* initial complex of RhCl3 with SiH2I2 on the gas-phase ligand-exchange pathway to RhCl2I + SiH2ClI, singlet state: ωB97X-D3(BJ) (remark: a ground state's spin is unsure) entropy relative to the separated reactants at 298 K and 1 bar -182.8 J/(mol K)
* reactant complex of the gas-phase ligand exchange SiH(N(CH3)2)3 + Al(CH3)3 → SiH(CH3)(N(CH3)2)2 + Al(N(CH3)2)(CH3)2, singlet spin state: ωB97X-D3(BJ) entropy relative to the separated reactants at 298 K and 1 bar -213.2 J/(mol K), Hirshfeld partial charge summed over the first reactant's atoms 0.32 e
* intermediate of the gas-phase silylation Ir(cod)Cp + SiH4 → Ir(SiH3)(cod) + CpH, singlet, whose only reacting bonds are the old Ir-C and the new Ir-Si; cod: 1,5-cyclooctadiene: ωB97X-D3(BJ) entropy relative to the separated reactants at 298 K and 1 bar -144.4 J/(mol K), length of the additional Ir-H bond between the two reactants 1.59 Å, Ir-H MBO (additional reactant–reactant bond) 0.82, Hirshfeld partial charge summed over the first reactant's atoms 0.13 e
* reactant complex of the gas-phase abstraction Rh(cod)Cp + F → Rh(cyclo[CH2CH2CHCHCH2CHCHCH])Cp + HF, doublet; cod: 1,5-cyclooctadiene: ωB97X-D3(BJ) entropy relative to the separated reactants at 298 K and 1 bar -122.8 J/(mol K), length of the additional Rh-F bond between the two reactants 2.21 Å, Rh-F MBO (additional reactant–reactant bond) 0.56, Hirshfeld partial charge summed over the first reactant's atoms 0.44 e, α minus β electron population on the first reactant's atoms 0.83
* product complex of the gas-phase protolysis MnCp2 + CH3SH → Mn(CH3S)Cp + CpH, sextet: ωB97X-D3(BJ) (remark: a ground state's spin is unsure) entropy relative to the separated reactants at 298 K and 1 bar -138.2 J/(mol K)
* association complex formed by AlH(CH$_3$)$_2$ and BBr$_3$ in the gas phase before they exchange ligands to yield AlH(CH$_3$)Br and BBr$_2$CH$_3$, singlet spin state: ωB97X-D3(BJ) entropy relative to the separated reactants at 298 K and 1 bar -168.2 J/(mol K), length of the additional Al-B bond between the two reactants 2.52 Å, Al-B MBO (additional reactant–reactant bond) 0.14, length of the additional H-B bond between the two reactants 1.25 Å, H-B MBO (additional reactant–reactant bond) 0.63, Hirshfeld partial charge summed over the first reactant's atoms 0.15 e
* an intermediate of the gas-phase ligand exchange Ni(CH2CHCH2)Cp + Ga(CH3)3 → Ni(CH3)Cp + Ga(CH2CHCH2)(CH3)2, singlet, with both the old and the new bonds: ωB97X-D3(BJ) entropy relative to the separated reactants at 298 K and 1 bar -183.5 J/(mol K), length of the additional Ni-Ga bond between the two reactants 2.32 Å, Ni-Ga MBO (additional reactant–reactant bond) 0.41, Hirshfeld partial charge summed over the first reactant's atoms -0.02 e
* the reactant complex of the gas-phase ligand exchange PtF6 + In(CH3)3 → Pt(CH3)F5 + In(CH3)2F, triplet: ωB97X-D3(BJ) entropy relative to the separated reactants at 298 K and 1 bar -136.6 J/(mol K), length of the additional F-In bond between the two reactants 2.14 Å, F-In MBO (additional reactant–reactant bond) 0.43, Hirshfeld partial charge summed over the first reactant's atoms -0.87 e, α minus β electron population on the first reactant's atoms 0.05
* the reactant complex of the gas-phase protolysis W(OH)Br4 + H2O → W(OH)2Br3 + HBr, doublet: ωB97X-D3(BJ) entropy relative to the separated reactants at 298 K and 1 bar -146.0 J/(mol K), Hirshfeld partial charge summed over the first reactant's atoms -0.22 e, α minus β electron population on the first reactant's atoms 1.00
* product complex of the gas-phase protolysis Nb((CH3)3CN)(N(CH3)2)3 + CH3CH(CH3)OH → Nb(CH3CH(CH3)O)((CH3)3CN)(N(CH3)2)2 + HN(CH3)2, singlet spin state: ωB97X-D3(BJ) entropy relative to the separated reactants at 298 K and 1 bar -192.0 J/(mol K), Hirshfeld partial charge summed over the first reactant's atoms 0.14 e
* reactant complex of the gas-phase ligand exchange InF3 + Si(CH3)3(N(CH3)2) → In(N(CH3)2)F2 + SiF(CH3)3, singlet spin state: ωB97X-D3(BJ) entropy relative to the separated reactants at 298 K and 1 bar -182.6 J/(mol K), Hirshfeld partial charge summed over the first reactant's atoms -0.37 e
* the product complex of the gas-phase protolysis Ru(C2H5)Cp(CO)2 + CH3SH → Ru(C2H5)(CH3S)(CO)2 + CpH, singlet: ωB97X-D3(BJ) entropy relative to the separated reactants at 298 K and 1 bar -175.9 J/(mol K), Hirshfeld partial charge summed over the first reactant's atoms 0.20 e
* the reactant complex of the gas-phase oxidative addition Rh(EtCp)(CO) + H2S → RhH(EtCp)(SH)(CO), singlet: ωB97X-D3(BJ) entropy relative to the separated reactants at 298 K and 1 bar -154.9 J/(mol K), Hirshfeld partial charge summed over the first reactant's atoms -0.16 e
* the product complex of the gas-phase oxygen transfer Ir(hfac)(CO)2 + N2O → IrO(hfac)(CO)2 + N2, singlet; hfac: hexafluoroacetylacetonate: ωB97X-D3(BJ) (remark: spin-contaminated) entropy relative to the separated reactants at 298 K and 1 bar -101.7 J/(mol K), Hirshfeld partial charge summed over the first reactant's atoms 0.34 e, unsigned net spin population on reactant 1's atoms 0.54
* gas-phase complex formed between NbBr$_5$ and CH$_3$CH(CH$_3$)OH before protolysis releases HBr and leaves Nb(CH$_3$CH(CH$_3$)O)Br$_4$, singlet spin state: ωB97X-D3(BJ) entropy relative to the separated reactants at 298 K and 1 bar -168.3 J/(mol K), Hirshfeld partial charge summed over the first reactant's atoms -0.19 e
* entrance complex for the WO$_2$Cl + SiCl$_4$ abstraction channel of the gas-phase WO$_2$Cl$_2$ + SiCl$_3$ reaction, multiplicity: doublet: ωB97X-D3(BJ) entropy relative to the separated reactants at 298 K and 1 bar -154.8 J/(mol K), length of the additional W-Cl bond between the two reactants 3.23 Å, W-Cl MBO (additional reactant–reactant bond) 0.14, Hirshfeld partial charge summed over the first reactant's atoms -0.03 e, α minus β electron population on the first reactant's atoms 0.05
* the reactant complex of the gas-phase reaction Mo(MeCp)(CO)(NO) + Si(OH)(OSiH3)3 → MoH(OSi(OSiH3)3)(MeCp)(CO)(NO), singlet; second reactant: a molecular model of a lone silanol; surface modeled: silica: ωB97X-D3(BJ) entropy relative to the separated reactants at 298 K and 1 bar -229.5 J/(mol K), length of the additional Mo-Si bond between the two reactants 2.47 Å, Mo-Si MBO (additional reactant–reactant bond) 0.75, length of the additional Mo-H bond between the two reactants 1.72 Å, Mo-H MBO (additional reactant–reactant bond) 0.62, Hirshfeld partial charge summed over the first reactant's atoms 0.22 e
* reactant complex of the gas-phase insertion TaH3Cp2 + SiH2 → TaH2(SiH3)Cp2, singlet spin state: ωB97X-D3(BJ) entropy relative to the separated reactants at 298 K and 1 bar -152.3 J/(mol K), Hirshfeld partial charge summed over the first reactant's atoms 0.34 e
* reactant complex of the gas-phase ligand exchange MoHCp(CO)3 + Zn(C2H5)2 → Mo(C2H5)Cp(CO)3 + ZnH(C2H5), singlet spin state: ωB97X-D3(BJ) entropy relative to the separated reactants at 298 K and 1 bar -181.5 J/(mol K), Hirshfeld partial charge summed over the first reactant's atoms 0.08 e
* product complex of the gas-phase protolysis Ru(acac)3 + HCl → Ru(acac)2Cl + Hacac, doublet; Hacac: acetylacetone (enol), acac: acetylacetonate: ωB97X-D3(BJ) entropy relative to the separated reactants at 298 K and 1 bar -134.6 J/(mol K), Hirshfeld partial charge summed over the first reactant's atoms 0.20 e, α minus β electron population on the first reactant's atoms 0.94
* complex of ReHCl$_4$ with Al(CH$_3$)$_2$Cl formed when ReCl$_5$ and AlH(CH$_3$)$_2$ exchange ligands in the gas phase, spin multiplicity 3: ωB97X-D3(BJ) entropy relative to the separated reactants at 298 K and 1 bar -169.6 J/(mol K), length of the additional Cl-Al bond between the two reactants 2.31 Å, Cl-Al MBO (additional reactant–reactant bond) 0.61, Hirshfeld partial charge summed over the first reactant's atoms -0.04 e, α minus β electron population on the first reactant's atoms 2.00
* association complex formed by TaH$_3$Cl$_2$ and AlH$_3$ in the gas phase before they exchange ligands to yield TaH$_4$Cl and AlH$_2$Cl, singlet spin state: ωB97X-D3(BJ) entropy relative to the separated reactants at 298 K and 1 bar -152.9 J/(mol K), length of the additional Ta-Al bond between the two reactants 2.77 Å, Ta-Al MBO (additional reactant–reactant bond) 0.48, length of the additional H-Al bond between the two reactants 1.72 Å, H-Al MBO (additional reactant–reactant bond) 0.40, Hirshfeld partial charge summed over the first reactant's atoms 0.03 e
* the reactant complex of the gas-phase ligand exchange WBr5 + TiCl4 → WBr4Cl + TiBrCl3, doublet: ωB97X-D3(BJ) entropy relative to the separated reactants at 298 K and 1 bar -157.5 J/(mol K), Hirshfeld partial charge summed over the first reactant's atoms 0.03 e, α minus β electron population on the first reactant's atoms 1.00
* product complex of the gas-phase ligand exchange PtF6 + SiH3N(CH3)2 → Pt(N(CH3)2)F5 + SiH3F, spin multiplicity 3: ωB97X-D3(BJ) entropy relative to the separated reactants at 298 K and 1 bar -118.3 J/(mol K), Hirshfeld partial charge summed over the first reactant's atoms -0.52 e, α minus β electron population on the first reactant's atoms 1.05
* entrance-channel complex of the gas-phase HfCl$_3$F + HF → HfCl$_2$F$_2$ + HCl protolysis, singlet spin state: ωB97X-D3(BJ) entropy relative to the separated reactants at 298 K and 1 bar -122.3 J/(mol K), Hirshfeld partial charge summed over the first reactant's atoms -0.13 e
* complex of Ta(N(CH$_3$)$_2$)4(CH$_3$O) with HN(CH$_3$)$_2$ formed in the gas-phase protolysis of Ta(N(CH$_3$)$_2$)5 by CH$_3$OH, singlet spin state: ωB97X-D3(BJ) entropy relative to the separated reactants at 298 K and 1 bar -182.0 J/(mol K), Hirshfeld partial charge summed over the first reactant's atoms 0.09 e